Calculated properties

Al2SiTe in I-42d | G0W0 with spin-orbit coupling | theoretical VBM–CBM gap: 1.73 eV
orthorhombic MgSnAsP in I2_12_12_1 | HSE06+D3 | theoretical VBM–CBM gap: 1.91 eV